crystal, space group, system, functional, result
AgBi, "Cmcm, No. 63", using the AgSn cell parameters, optPBE-vdW, electronic DOS in a window of about ±0.2 eV centered on the Fermi energy 0.400 states/eV per atom; average v_F 9.939 10⁵ m/s
TaNbCo2Si4, "P-4m2, No. 115", -, AM05, electronic DOS in a window of about ±0.2 eV centered on the Fermi energy 0.805 states/eV per atom